- GaAlBN3 in No. 36, neutral missing N atom (site 1 of 3), 24-atom cell: r²SCAN mean outward displacement of first-shell atoms from the defect site 0.049 Å, greatest distance moved by any host atom 0.264 Å